At the r2SCAN level, orthorhombic Hf<sub>2</sub>Sn in Cmmm ((100)-plane biaxial strain: +1%) shows a lowest zone-centre optic mode frequency (negative when imaginary) of 84.90 cm⁻¹.

According to HSE06, SiTe2 in Fd-3m (remark: without LO-TO splitting) has a highest phonon wavenumber at q = 0 (without LO–TO splitting) of 338 cm⁻¹.

According to SG4, monoclinic Na<sub>2</sub>SnCl<sub>4</sub>F<sub>2</sub> in C2/m (remark: doubtful: it includes the strain energy of another functional's geometry) has a formation energy per atom of -1.71 eV per atom.

At the PBEsol level, orthorhombic HfGe<sub>2</sub> in Fddd shows an electron-phonon mass enhancement parameter λ of 0.392 and an electron mean free path at 300 K of 10.15 nm.

At the HSE06 level, trigonal Ti<sub>6</sub>N in P-31m shows an average volume per atom of 15.2 Å^3/atom.

According to PBEsol, monoclinic Ac<sub>4</sub>AsPH<sub>4</sub>Br<sub>2</sub> in C2/m has a v<sub>t</sub> (polycrystal) of 2.266 km/s and a θ<sub>D</sub> from the mean sound velocity of 267.6 K.

At the rSCAN level, trigonal Ba<sub>3</sub>O<sub>2</sub>Te in P-3m1 (remark: doubtful: it includes the strain energy of another functional's geometry) shows a formation energy per atom of -2.29 eV per atom.

At the r2SCAN level, monoclinic NaCd<sub>2</sub>GaSeS<sub>3</sub> in Cm shows an average volume per atom of 25.0 Å^3/atom.